DFT results

Q: What does HSE06 give for YAg2Te3 (C2/m)?
A: The theoretical VBM–CBM gap is 0.0 eV.

Task: estimate the r2SCAN+rVV10 result for C8H12N6NiO2S2 (P21/c).
Answer: largest local spin moment inside an integration sphere 1.67 Bohr magnetons, average spin splitting in the highest 1 eV of occupied states 0.019 eV, average spin splitting within 1 eV above the conduction band minimum 0.00 eV and ΔE (lowest non-altermagnetic order minus lowest altermagnetic order) 0.0 meV per magnetic atom

Q: What does r2SCAN give for Ag6Al5 (Cm)?
A: The real part of the dielectric constant at a wavelength of 633 nm is -23 and the imaginary part of the dielectric constant at a wavelength of 633 nm is 21.

Task: estimate the r2SCAN+rVV10 result for Ag2ScTe3 (C2/m).
Answer: Bader volume averaged over Ag sites 21.7 Å³, Bader volume averaged over Sc sites 11.8 Å³ and Bader volume averaged over Te sites 36.4 Å³

Q: What does r2SCAN+U give for Zn2VO(PO4)2 (I4cm)?
A: The in-plane electron effective mass m*ab is 19 m_e and the me* along c is 16 m_e.

Task: estimate the r2SCAN result for Zr5Ta (Cm).
Answer: ρλ figure of merit along the worst transport axis 17.3 ×10⁻¹⁶ Ω m²

Q: What does r2SCAN give for Ba2Mg3Cd (P63/mmc)?
A: The imaginary dielectric function ε2 (interband only) at 3 eV is 7.2 and the imaginary dielectric function ε2 (interband only) at 5 eV is 2.2.

Task: estimate the r2SCAN result for SrMg9Pd2 (I41/amd).
Answer: spectral reflectance R(λ) at 450 nm 67 %, spectral reflectance R(λ) at 550 nm 73 %, spectral reflectance R(λ) at 633 nm 77 % and spectral reflectance R(λ) at 650 nm 78 %

Q: What does r2SCAN+rVV10 give for La4N3 (R-3m)?
A: The La 5d contribution to N(EF) in states per eV per La atom is 0.47, the La 4f contribution to N(EF) in states per eV per La atom is 0.056 and the N 2p contribution to N(EF) in states per eV per N atom is 0.051.

Q: What does r2SCAN give for CaPd4SnP2 (P4/mmm)?
A: The modulus of rigidity is 28.4 GPa, the elastic modulus is 79.2 GPa, the Poisson ratio is 0.39, the ρ_calc is 7.59 g/cm³, the bulk modulus −V(∂P/∂V) is 123 GPa and the universal anisotropy index (5G_V/GR + KV/KR − 6) is 3.6.

Q: What does r2SCAN+rVV10 give for Cs5Rb2OCl (Cmc21)?
A: The O 2p contribution to N(EF) in states per eV per O atom is 0.039 and the Cl 3p contribution to N(EF) in states per eV per Cl atom is 0.025.

Q: What does r2SCAN give for MgAlNpO6 (P-31c)?
A: The distance between the nearest aluminum and oxygen atoms is 1.91 Å, the distance between the nearest neptunium and oxygen atoms is 2.01 Å and the distance between the nearest magnesium and oxygen atoms is 2.15 Å.

Task: estimate the r2SCAN result for BaSr2Hf2O7 (I4/mmm).
Answer: electric field gradient Vzz at Ba 2.89 ×10²¹ V/m², ηQ(Ba) 0.00, magnitude of e²qQ/h at the Ba site 16.5 MHz, highest nuclear quadrupole resonance frequency of barium 8.25 MHz, electric field gradient Vzz at Sr -7.98 ×10²¹ V/m² and ηQ(Sr) 0.00

Task: estimate the r2SCAN result for Gd2TeO6 (P212121).
Answer: ΔHf -2.7 eV atom⁻¹

Q: What does r2SCAN give for Y3Pd5Si (Imma)?
A: The hyperbolic bandwidth is 0.00 eV and the absorptive part ε2 of the interband dielectric function averaged from 800 to 2500 nm is 37.

Q: What does r2SCAN give for HoPdTl (P-62m)?
A: The number of 6p electrons per thallium atom in filled states is 2.2 and the EF-referenced center of mass of the occupied Tl 6p partial DOS is -2.33 eV.

Q: What does r2SCAN+rVV10 give for BaAg4Br6 (I-42m)?
A: The distance between the nearest silver and bromine atoms is 2.63 Å and the distance between the nearest barium and bromine atoms is 3.34 Å.

Task: estimate the r2SCAN result for Mg3Pd2Ga (Fd-3m).
Answer: imaginary dielectric function ε2 (interband only) at 3 eV 11 and imaginary dielectric function ε2 (interband only) at 5 eV 3.7

Task: estimate the r2SCAN result for Rb3NaCa2F9 (P-3m1).
Answer: theoretical VBM–CBM gap 0.0 eV

Q: What does r2SCAN+U give for In2VO5 (Cmcm)?
A: The energy above the ground-state hull is 92 meV per atom and the ρ_calc is 5.69 g/cm³.
Experimentally, In2VO5 (Pnma) has a density of 6.52 g/cm³ (single crystal, measured density).

Task: estimate the r2SCAN+rVV10 result for Rb2Mg3S4 (Ibam).
Answer: electron band mass 0.31 m_e

Q: What does r2SCAN with spin–orbit coupling give for Ba2TiOF6 (Cc)?
A: The spin-orbit-induced spin splitting in the valence band is 1 meV and the conduction-band spin splitting Δc is 0.00 meV.

Task: estimate the r2SCAN result for nickel carbodiimide (P63/mmc).
Answer: B/G 2.79, longitudinal sound velocity 6.90 km/s, S-wave velocity VS 3.40 km/s, Debye sound velocity vD 3.82 km/s, characteristic Debye temperature Θ 531 K and minimum phonon thermal conductivity 1.7 W/(m K)

Task: estimate the HSE06 result for Li2PbUO6 (R3).
Answer: theoretical VBM–CBM gap 2.8 eV

Task: estimate the r2SCAN result for V3CrGa2N2 (P3m1).
Answer: ΔHf -0.8 eV atom⁻¹

Q: What does r2SCAN give for CuFeCr4Se4S4 (F-43m)?
A: The electron band mass is 4.30 m_e.

Task: estimate the r2SCAN result for Fe2PtCu (I4/mmm).
Answer: absorptive part ε2 of the interband dielectric function averaged from 800 to 2500 nm 34

Q: What does r2SCAN give for Ba2MoN3 (P-1)?
A: The energy above the ground-state hull is 0.0 meV per atom, the atomization energy per atom is 5.05 eV atom⁻¹ and the ρ_calc is 5.84 g/cm³.

Task: estimate the r2SCAN result for Ta2Ni3Pt2 (C2/m).
Answer: elastic modulus c46 7.4 GPa

Task: estimate the r2SCAN result for Hf3PdZn2 (P4mm).
Answer: electric field gradient Vzz at Pd -2.97 ×10²¹ V/m², ηQ(Pd) 0.00, magnitude of e²qQ/h at the Pd site 47.5 MHz and highest nuclear quadrupole resonance frequency of palladium 14.2 MHz

Task: estimate the r2SCAN+rVV10 result for Ba6Se3SBr2 (C2/m).
Answer: Ba 5d contribution to N(EF) in states per eV per Ba atom 0.60, Se 4p contribution to N(EF) in states per eV per Se atom 0.032, S 3p contribution to N(EF) in states per eV per S atom 0.034 and Br 4p contribution to N(EF) in states per eV per Br atom 0.026

Q: What does r2SCAN give for La8Sn5Te (I-4)?
A: The bulk modulus −V(∂P/∂V) is 49.5 GPa.